Computed values

| formula | case | functional | remark | binding energy (positive if bound) relative to interstitial F 7.3 Å into the InP, Fermi level at mid-gap of InP [eV] | Eb (positive = bound) vs. F_i at 7.3 Å depth in InP, EF = E_CBM of InP [eV] |
|---|---|---|---|---|---|
| interfacial In dangling bond backed by two P and one O, with F added, in HfO2 on In-terminated InP(001) | in InP, 1.0 Å from the lower cation-terminated InP(001)/HfO2 interface (no. 2) | r²SCAN | one site in one model; the site was built around H, so may be tight; a lower structure may be missing; not checked against measurements | 0.70 | 0.70 |